1. unsupported monolayer h-BN, one impact of a neutral 35 eV Ar atom, incident along the normal, aimed at a point 0.1 Å from the highest B atom, on a line that passes 0.10 Å from B at the top and 1.38 Å from N at the top, slab at 0 K, at the moment of the greatest force on the projectile: PBEsol on r²SCAN geometries (remark: not checked against measurements; one trajectory, not a mean) potential energy referenced to the undisturbed surface and a distant projectile 16.34 eV
2. a-InGaZnO (In:Ga:Zn = 2:1:1), O atom (bonded to 1 In and 2 Ga; 2.60 Å from the defect) at an O vacancy with one H 3.7 Å away (charge -1; as H on metal; the missing O was bonded to 1 In, 1 Ga and 1 Zn; the metals nearest to the vacant site are In at 2.2 Å, In at 2.6 Å, Ga at 3.3 Å, Zn at 3.6 Å and Ga at 3.8 Å): HSE06 on r²SCAN geometries (remark: such values missed their lab check; a learned potential made the glass; it may ionize in a larger cell; metals trap two of the electrons, and in HSE06 such forms are almost never as stable as charge +1; includes a lasting rearrangement of the glass) NQCC C_Q for ¹⁷O 4.91 MHz
3. interstitial B at the metastable form of the coincidence interface of C54 TiSi2(001) with N-terminated wurtzite AlN(000-1), one solute atom per 0.79 nm², matched at 4:9 surface cells, rotated by 0.1°, AlN strained by 2.5% and 1.9%, with a the shortest axis and c the longest: RPBE (remark: not checked against measurements; an idealized interface, with no sites tried inside the AlN; the clean interface may be only metastable) E_seg,min (bulk interstitial reference in TiSi2, negative = bound) -1.01 eV
4. monoclinic Ga2O3, zinc–aluminum complex (Zn_{Ga}–Al_{Ga}), charge 0, spin 1/2, on the Ga site with 4 O at a mean 1.84 Å and the Ga site with 6 O at a mean 2.00 Å, about C1 symmetry, nucleus: O with 1 Ga at 1.91 Å, 1 Al at 1.96 Å and 1 Zn at 2.03 Å, with the most spin: PBEsol on HSE06 geometries a_iso(¹⁷O) -29.6 MHz, anisotropic ¹⁷O hyperfine coupling constant b (A∥ = a + 2b) -75.3 MHz, ¹⁷O nuclear quadrupole coupling e²Qq/h -4.60 MHz, site spin magnetisation (Voronoi-cell integration) 0.489 electrons
5. monoclinic ZrO2, silicon–calcium complex (Si_{Zr}–Ca_{Zr}), charge -2, C1 symmetry, local vibrational mode: the 3rd highest of 3: r2SCAN (remark: may lie within the host's longitudinal optical band) normalized kinetic energy distribution (KED) weight in the mode for a neighboring O atom 1.67 Å away from the defect's Si 0.29, KE(defect Si)/KE(mode) 0.28, normalized kinetic energy distribution (KED) weight in the mode for a neighboring O atom 1.66 Å away from the defect's Si 0.17, normalized kinetic energy distribution (KED) weight in the mode for a neighboring O atom 1.69 Å away from the defect's Si 0.03
6. hafnon (HfSiO4), germanium substituting for hafnium, net spin 1 μB at charge +1 and 0 μB at charge 0: HISS (remark: such barriers missed their lab check, and real ones can be far lower) height of the crossing point above the initial-state minimum in the configuration coordinate diagram, hole capture at q = 0 0.01 eV, hole capture barrier from Marcus theory (initial charge state 0) 0.02 eV
7. Si dangling bond (backed by two O and one Si) with added S near the interface of SiO2 on Si(110), 1.4 Å into the amorphous SiO2 from interface 1: HSE06 (remark: one site in one model; the passivant also bonds to other atoms) total spin magnetisation in charge state +1 0.00 μB, length of the shortest bond formed by the S atom, with Si, charge state +1 2.179 Å, IAO partial charge on S (charge state +1) -0.24 e
8. adsorbed silicon atom on the Mo/Si-terminated (110) facet of MoSi2 in the C11b structure, ideal cut: RPBE (remark: the same calculation in r2SCAN missed its lab check on pure metals' adatoms; this ideal face wouldn't be stable in equilibrium) Em (∥ [-110]) 0.66 eV, Em (⊥ [-110]) 0.66 eV
9. low-cristobalite SiO2(101) carrying 4.9 single (Q³) SiOH groups per 100 Å², reaction Ge-O-H* + GaMe3 → Ge-O-GaMe2* + CH4 (next cycle's ligand exchange; following O-H* + GeCl4 → O-GeCl3* + HCl and then O-GeCl3* + H2O → O-GeCl2(OH)* + HCl and then O-GeCl2(OH)* + H2O → O-GeCl(OH)2* + HCl and then O-GeCl(OH)2* + H2O → O-Ge(OH)3* + HCl; the grafted Ge is bonded to one O of the surface), 1.63 nm² cell: transition-state theory on rev-vdW-DF2//r²SCAN+rVV10 (remark: r2SCAN+rVV10 missed its lab check on barriers) base-10 logarithm of the forward reaction rate (s⁻¹ per vacant site) for the gaseous reactant at 1 Torr and 100 °C 0.4, base-10 logarithm of the forward reaction rate (s⁻¹ per vacant site) for the gaseous reactant at 1 Torr and 200 °C 0.3, base-10 logarithm of the forward reaction rate (s⁻¹ per vacant site) for the gaseous reactant at 1 Torr and 300 °C 0.3, base-10 logarithm of the forward reaction rate (s⁻¹ per vacant site) for the gaseous reactant at 1 Torr and 400 °C 0.3, base-10 log of the elementary-step rate constant, in s⁻¹, from the adsorbed initial state at 100 °C 5.0, base-10 log of the elementary-step rate constant, in s⁻¹, from the adsorbed initial state at 200 °C 6.6
10. the reaction Ir(MeCp)(cod)* → Ir(cod)* + (MeCp)* on Ir(100), cod: 1,5-cyclooctadiene: harmonic transition-state theory on r²SCAN+rVV10//rev-vdW-DF2 (remark: the same calculation in rev-vdW-DF2 missed its lab check on barriers; the path may rise further; only an estimate, as no saddle converged) lg(k_fwd/s⁻¹) at 200 °C 11.9, lg(k_fwd/s⁻¹) at 300 °C 12.0, lg(k_fwd/s⁻¹) at 400 °C 12.1, log10(k_rev/s⁻¹) at 300 °C, per site at unit coverages -26.1, log10 γ at 300 °C, γ = reaction probability per gas-surface collision 0.0
11. the reaction Ru(C6H6)* → Ru* + C6H6* on Al/Ru-terminated RuAl(110): optB88-vdW//rev-vdW-DF2 (remark: the same calculation in rev-vdW-DF2 missed its lab check) activation barrier relative to the adsorbed reactant 1.14 eV
12. pristine α-Al2O3(0001), surface Al atom (bonded to 3 O, and to C of the adsorbate; 0.3 Å above the adsorbate-free surface's top heavy atom) beside intact adsorbed CF2, coverage 0.73 per nm²: r²SCAN on r²SCAN+rVV10 geometries (remark: at best metastable, as a reacted form is lower) ground-state partial charge on Al from Bader analysis 2.45 e, q_Bader(Al) with the core hole (hole charge included) 2.89 e
13. gas-phase ligand exchange NiH(tmeda)Cl + AlH3 → NiH2(tmeda) + AlH2Cl, tmeda: tetramethylethylenediamine: ωB97X-D3(BJ) (remark: a ground state's spin is unsure) first reactant's reacting Ni–Cl bond length 2.23 Å, Mayer bond index for the Ni-Cl bond that reacts in the first reactant 0.76, Hirshfeld stockholder charge of the first reactant's nickel atom 0.18 e
14. diamond (C), substitutional titanium, net spin 1 μB at charge +1 and 0 μB at charge 0: DD-r²SCAN (remark: such values missed their lab check) energy released on relaxing charge state +1 from the equilibrium geometry of charge state 0 to its own 0.25 eV, dimensionless Huang–Rhys coupling constant S for the defect relaxing in charge state +1 from its charge 0 geometry 3.6, effective phonon energy at charge +1, +1/0 configuration coordinate 69 meV, energy released on relaxing charge state 0 from the equilibrium geometry of charge state +1 to its own 0.28 eV, dimensionless Huang–Rhys coupling constant S for the defect relaxing in charge state 0 from its charge +1 geometry 3.8, effective phonon energy at charge 0, +1/0 configuration coordinate 75 meV
15. clean (100) surface of germanium with p(2×2) ordering of buckled dimers, C atom (in C2H6N; bonded to 3 H and N; one of 2 alike) of reacted Sn(NMe2)4 (split into C6H18N3Sn (on Ge) and C2H6N (on Ge)), coverage 0.78 per nm²: PBEsol ΔSCF on r²SCAN+rVV10 geometries (remark: its lab check passed, but had no case like this; other products may be lower) BE(C 1s) relative to E_vac of the surface prior to adsorption (single-line experimental calibration) 289.79 eV
16. ruthenium(0001) carrying a quarter monolayer of oxygen in hcp hollows, (2×2), band of the antisymmetric C-H stretch of CH3 bonded to Pt (6 modes per cell) at the reacting site after the step Pt(MeCp)Me3 → C9H15Pt* + H* (Pt(MeCp)Me3 dissociates at a C-H bond of the ring's methyl), 1.0 nm² cell: PBEsol (remark: not checked against measurements; the product may have lower forms) infrared intensity per cell for polarization perpendicular to the surface 33 km/mol
17. NbB2 in P6/mmm, nickel interstitial migration: RPBE on r²SCAN geometries (remark: not checked against measurements) migration energy in the (001) plane 2.38 eV, migration energy for three-dimensional diffusion 2.56 eV, dissolution energy of Ni at the rate-limiting saddle point (reference: bulk nickel) 6.92 eV, relative energy of the true interstitial configuration, referenced to the most stable configuration with the atom on a host site 2.19 eV, direct interstitial hopping barrier (no intermediate substitutional configuration) 0.19 eV
18. InAl3As4 in P-43m, Pt on In's site, an ordered alloy, with the pure elements as reservoirs: HSE06 (remark: a hybrid suits this metal reservoir poorly; not checked against measurements) formation energy at the VBM for charge state -3 6.61 eV
19. solid C10H30O11Si8 (SMILES C[Si]1(C)O[Si]2(C)O[Si]3(C)O[Si](C)(C)O[Si]4(C)O[Si](C)(O2)O[Si](C)(O1)O[Si](C)(O3)O4), molecular crystal, space group Pnna, 8 formula units per primitive cell: rev-vdW-DF2 density ρ 1.474 g/cm3, length of the shortest crystallographic axis 8.410 Å, second-largest lattice constant 16.726 Å, longest lattice parameter 35.293 Å
20. the reaction PF2* → PF* + F* on Si-terminated Mo5Si3(110): optB88-vdW//rev-vdW-DF2 (remark: the same calculation in rev-vdW-DF2 missed its lab check) activation barrier relative to the adsorbed reactant 0.82 eV
21. β-Si3N4, oxygen–magnesium complex (O_{i}–Mg_{Si}), charge -1, spin 1/2, about Cs symmetry, nucleus: Si with 4 N at 1.71 to 1.79 Å, 2.5 Å from the atom with the most spin, mean of 2 alike: r²SCAN on HSE06 geometries site spin magnetisation (Voronoi-cell integration) 0.008 electrons
22. a Si vacancy near the interface of SiO2 on 4H-SiC(1-100), 1.1 Å into the 4H-SiC from interface 2, at a site bonded to 3 C + 1 O: HISS (remark: one site in one model; shallow levels aren't counted; the defect moves or rebonds away from this site; includes a wider rearrangement of the stack; its rebonding leaves an atom further out short of a bond; a broken-symmetry spin state) stable charge state at the VBM of 4H-SiC 2 e, most stable charge state when EF lies at the CBM of 4H-SiC -3 e
23. single Hf adatom on the W(100) surface: PBEsol (remark: the same calculation in r2SCAN+rVV10 missed its lab check on metal adatoms) adatom binding energy relative to the free atom (negative = bound) -7.723 eV
24. interphase-boundary diffusion of S along coincidence-matched Cu(111)/Ta-terminated WC-prototype TaN(0001), matched at 4:3 surface cells, rotated by 30°, TaN strained by -0.6% and -0.6%: PBEsol (remark: the same calculation in r2SCAN missed its lab check; an idealized interface) energy of the segregated solute minus that at its most stable site in bulk Cu -0.90 eV